First-principles data

RPBE//rev-vdW-DF2 gives B2* → 2 B* on the Si-terminated (10-12) surface of TaSi2 (remark: not checked against measurements) a surface reaction energy ΔE, each adsorbate in its own cell of -0.38 eV.
optB88-vdW//rev-vdW-DF2 gives the reaction Ti(NH)Cl2* → TiNCl2* + H* on N/Ti-terminated TiN(100) (remark: this method puts whole depositions too far uphill) a surface reaction energy ΔE, each adsorbate in its own cell of 0.62 eV.
ωB97M-V//r²SCAN+rVV10 gives the reaction [C5H8O2]H* + RuO4 → [C5H8O2]ORuO2(OH)* at a full inhibitor layer of pivalic acid (bound by tBuCOOH + OH* → C5H9O2* + H2O; 0.7 per nm²) on methylated amorphous SiO2 (a model of SiOCH), with 2.8 Si-CH3 and 1.4 OH per nm² (1.45 nm² cell) (remark: not checked against measurements; one patch of a glass that a learned potential made; the slab may have a lower form) an adsorbed-product state energy with respect to the isolated reactants of -2.57 eV.
r²SCAN+rVV10 predicts that the reaction N-H* + AsH3 → N-AsH2* + H2 on amorphous Si2N2O (1.7 NH2/nm², 3.4 OH/nm², 3.4 NH/nm²) (surface cell area 1.18 nm²) (remark: not checked against measurements; its edge-sharing tetrahedra may be unusually reactive; one patch of a glass that a learned potential made; the slab has a lower form) has an adsorbed-product state energy with respect to the isolated reactants of 0.41 eV, a ΔE, separated reactants → separated products of 0.44 eV and a ΔE_des (gaseous product) of 0.02 eV.
optB88-vdW//r²SCAN+rVV10 gives the reaction SiMe(NMe2)3 → SiMe(NMe2)2* + NMe2* (SiMe(NMe2)3 = tris(dimethylamino)(methyl)silane) on amorphous Al2O3 with 7.2 OH per nm² (1.11 nm² cell) (remark: not checked against measurements; one patch of a glass that a learned potential made; other bonds change too; the slab has a lower form) an adsorbed-product state energy with respect to the isolated reactants of -1.43 eV.
r²SCAN+rVV10//rev-vdW-DF2 predicts that the reaction of adsorbed Al(CH3CH(CH2)CH3) with adsorbed H to form adsorbed Al and adsorbed CH3CH(CH3)CH3 on the Al/Co-terminated CoAl(110) surface (remark: this method puts whole depositions too far uphill; the slab's lower magnetic state isn't used) has a surface reaction energy ΔE, each adsorbate in its own cell of 0.87 eV.
r²SCAN+rVV10 gives the reaction Ru(tmm)(CO)3 → Ru(tmm)(CO)2* + CO* (Ru(tmm)(CO)3 = tricarbonyl(trimethylenemethane)ruthenium) at a full inhibitor layer of iodoethane (bound by EtI → C2H4* + I* + ½ H2; 2.5 per nm²), less one molecule per cell, on bare ruthenium(0001) (surface cell area 1.57 nm²) (remark: not checked against measurements; the inhibitors move aside, over an unknown barrier) an adsorbed-product state energy with respect to the isolated reactants of -3.23 eV.
r²SCAN+rVV10//rev-vdW-DF2 predicts that SiCl_ads → Cl_ads + Si_ads on the (110) surface of molybdenum (remark: not checked against measurements) has a surface reaction energy ΔE, each adsorbate in its own cell of -0.90 eV.
optB88-vdW//rev-vdW-DF2 gives the loss of one F atom from adsorbed CF2O to the Co(0001) surface, leaving CFO* and F* (remark: not checked against measurements) a surface reaction energy ΔE, each adsorbate in its own cell of -1.04 eV.
optB88-vdW//rev-vdW-DF2 predicts that the dissociation step *CH3OH → *CH3 + *OH on the (211) facet of Rh (remark: not checked against measurements) has a surface reaction energy ΔE, each adsorbate in its own cell of -0.85 eV.
optB88-vdW//rev-vdW-DF2 predicts that the reaction Sc(Me-amd)* + H* → Sc* + HMe-amd* on Sc/Si-terminated ScSi(010) (axes c < a < b) (HMe-amd: N,N'-dimethylacetamidine, Me-amd: N,N'-dimethylacetamidinate) (remark: this method puts whole depositions too far uphill; the program warned about an electronic state) has a surface reaction energy ΔE, each adsorbate in its own cell of 2.29 eV.
RPBE//rev-vdW-DF2 predicts that the reaction IrCp(CO)2* → Ir(cyclo[CCHCHCHCH])(CO)2* + H* on Ir(211) (remark: this method puts whole depositions too far uphill; a pose with a barely broken bond is lower) has a surface reaction energy ΔE, each adsorbate in its own cell of -0.81 eV.
optB88-vdW//rev-vdW-DF2 gives the dissociation of adsorbed CH3O into adsorbed CH3 and adsorbed O on the Si-terminated (021) surface of C49-TiSi2 (indexed with a < c < b) (remark: not checked against measurements) a surface reaction energy ΔE, each adsorbate in its own cell of -1.21 eV.
RPBE//rev-vdW-DF2 gives N–Si bond scission of SiN* to N* + Si* over the Al/Ir termination of IrAl(110) (remark: not checked against measurements) a surface reaction energy ΔE, each adsorbate in its own cell of 0.28 eV.
RPBE//r²SCAN+rVV10 predicts that the reaction SiH2CH3* + H* → SiH2* + CH4(g) (elimination from an adsorbed fragment; the group's CH3 leaves with the other site's H) at two bonded surface atoms (Ge-SiH2CH3 and Ge-H) on otherwise saturated H/Si(110) surface (cell area 1.25 nm²) (remark: not checked against measurements) has a reaction energy (to the separated products, at the best site found) of 0.94 eV.
r²SCAN+rVV10 predicts that the reaction SiMe3(OMe) → SiMe3* + OMe* (SiMe3(OMe) = methoxytrimethylsilane) on bare tungsten(110) (surface cell area 1.13 nm²) (remark: not checked against measurements) has a reaction energy to the adsorbed products relative to the separated reactants (annealed surface) of -2.23 eV.